Crystal; System; Functional; Remark; ¹⁷O C_Q [MHz]
low-density amorphous InGaZnO4 (4.75 g/cm³); "O atom (bonded to 2 In and 1 Zn; 2.62 Å from the defect) at interstitial H (charge +1; as a hydroxyl; nearest metals In at 2.6 Å, In at 2.6 Å, Ga at 2.8 Å, Zn at 3.4 Å and In at 3.5 Å)"; LAK on r2SCAN geometries; "such values missed their lab check; a learned potential made the glass"; 2.95